Simulation summary

1. B2 In3 N5 (C2/m): PET-OMAD-S (machine-learned potential) shear modulus (Hill average) 51.97 GPa, Young's modulus (Hill average) 138.3 GPa, Poisson's ratio (Hill average) 0.331, longitudinal speed of sound in a polycrystal 5.782 km/s, transverse speed of sound in a polycrystal 2.908 km/s, elastic Debye temperature 426.6 K
2. ordered Ba₀.₅Sr₀.₅PtGe₃ (Amm2): PET-OMAD-S (machine-learned potential) shear modulus (Hill average) 36.02 GPa, Young's modulus (Hill average) 94.07 GPa, Poisson's ratio (Hill average) 0.306, longitudinal speed of sound in a polycrystal 3.905 km/s, transverse speed of sound in a polycrystal 2.066 km/s, elastic Debye temperature 250.5 K
3. Fe7 Ga3 (C2/m): MACE-MPA-0 (machine-learned potential) shear modulus (Hill average) 42.38 GPa, Young's modulus (Hill average) 115.6 GPa, Poisson's ratio (Hill average) 0.364, longitudinal speed of sound in a polycrystal 4.970 km/s, transverse speed of sound in a polycrystal 2.296 km/s, elastic Debye temperature 332.7 K
4. alpha-tin(II) selenide (Pnma): r2SCAN+rVV10 shear modulus (Hill average) 18.99 GPa, Young's modulus (Hill average) 46.88 GPa, Poisson's ratio (Hill average) 0.234 [observed: shear modulus 16 GPa (α), Young's modulus 26.4 GPa (ultrasonic pulse echo), Poisson's ratio 0.22 (α)]
5. Ga5Al2As3Sb4 (R3m): PET-OMAD-S (machine-learned potential) shear modulus (Hill average) 29.71 GPa, Young's modulus (Hill average) 75.31 GPa, elastic constant C11 97.35 GPa, elastic constant C12 33.00 GPa, elastic constant C13 29.31 GPa, elastic constant C33 107.8 GPa
6. In1 Na1 Sb1 (P1): PET-OMAD-S (machine-learned potential) shear modulus (Hill average) 8.39 GPa, Young's modulus (Hill average) 22.50 GPa, Poisson's ratio (Hill average) 0.341, longitudinal speed of sound in a polycrystal 2.708 km/s, transverse speed of sound in a polycrystal 1.331 km/s, elastic Debye temperature 142.7 K
7. Zr3NiGa2Al3 (P-62m): SevenNet-l3i5 (machine-learned potential) shear modulus (Hill average) 37.65 GPa, Young's modulus (Hill average) 102.2 GPa, elastic constant C11 161.7 GPa, elastic constant C12 90.33 GPa, elastic constant C13 102.1 GPa, elastic constant C33 155.0 GPa
8. Ga3 Pt4 Y2 Zn1 (P-4m2): SevenNet-0 (machine-learned potential) shear modulus (Hill average) 13.61 GPa, Young's modulus (Hill average) 39.45 GPa, elastic constant C11 133.4 GPa, elastic constant C12 126.0 GPa, elastic constant C13 118.2 GPa, elastic constant C33 166.3 GPa
9. Au4 Ge1 Li4 (I4/mmm): MACE-MPA-0 (machine-learned potential) shear modulus (Hill average) 17.38 GPa, Young's modulus (Hill average) 47.03 GPa, elastic constant C11 74.79 GPa, elastic constant C12 32.45 GPa, elastic constant C13 46.79 GPa, elastic constant C33 82.47 GPa
10. BaSrZrTaO6 (P42/mmc): SevenNet-0 (machine-learned potential) shear modulus (Hill average) 69.43 GPa, Young's modulus (Hill average) 181.1 GPa, highest zone-centre vibration of the computed cell 683.6 cm⁻¹, energy relative to the F-43m order -0.925 meV/atom, Poisson's ratio (Hill average) 0.304, longitudinal speed of sound in a polycrystal 6.015 km/s
11. Ge2 O6 Sr1 Zn1 (R-3): MACE-MPA-0 (machine-learned potential) shear modulus (Hill average) 47.02 GPa, Young's modulus (Hill average) 122.9 GPa, elastic constant C11 239.5 GPa, elastic constant C12 97.73 GPa, elastic constant C13 36.00 GPa, elastic constant C33 170.4 GPa
12. Re1 S1 Te1 (F-43m): r2SCAN shear modulus (Hill average) 48.63 GPa, Young's modulus (Hill average) 121.4 GPa, elastic constant C11 134.8 GPa, elastic constant C12 53.05 GPa, elastic constant C44 54.61 GPa
13. Ba3 Cu1 Fe2 O8 (Pmmm): CHGNet 0.3.0 (machine-learned potential) shear modulus (Hill average) 45.10 GPa, Young's modulus (Hill average) 117.1 GPa, Poisson's ratio (Hill average) 0.299, longitudinal speed of sound in a polycrystal 5.096 km/s, transverse speed of sound in a polycrystal 2.730 km/s, elastic Debye temperature 376.4 K
14. Fe3 Ni5 Pt2 (P3m1): EAM (force field) shear modulus (Hill average) 48.44 GPa, Young's modulus (Hill average) 131.9 GPa, elastic constant C11 235.7 GPa, elastic constant C12 159.2 GPa, elastic constant C13 94.88 GPa, elastic constant C33 256.6 GPa
15. In4 Ir1 (Im-3m): PET-OMat-S (machine-learned potential) shear modulus (Hill average) 29.79 GPa, Young's modulus (Hill average) 77.57 GPa, elastic constant C11 103.3 GPa, elastic constant C12 46.34 GPa, elastic constant C44 30.70 GPa, Poisson's ratio (Hill average) 0.302
16. PtMg7 (Fm-3m): SevenNet-l3i5 (machine-learned potential) shear modulus (Hill average) 14.32 GPa, Young's modulus (Hill average) 39.70 GPa, elastic constant C11 71.55 GPa, elastic constant C12 51.49 GPa, elastic constant C44 18.18 GPa, Poisson's ratio (Hill average) 0.386